Simulation summary

formula	system	theory	remark	result
an O vacancy with 2 N in place of 2 O beside it near the interface of amorphous SiO2 on amorphous InGaZnO4	0.3 Å into the amorphous SiO2 from interface 1	r2SCAN	one site in one model; a metastable level in HSE06; involves a charge at which two N have bonded as N2 or its anion; includes a wider rearrangement of the stack; an unsure charge correction; the same calculation in HSE06 missed its lab check	defect level (+6/+5) above E$_{V}$ of a-InGaZnO$_{4}$ 0.13 eV
a Ga vacancy with added 3 H near the interface of amorphous Al2O3 on amorphous InGaZnO4	2.2 Å into the amorphous InGaZnO4 from interface 1	HSE06	one site in one model; the passivant doesn't stay bonded at the defect; the defect moves or rebonds away from this site; includes a wider rearrangement of the stack; its depth differs with its charge; this method missed its lab check	defect level (+2/0) above E$_{V}$ of a-InGaZnO$_{4}$ 1.48 eV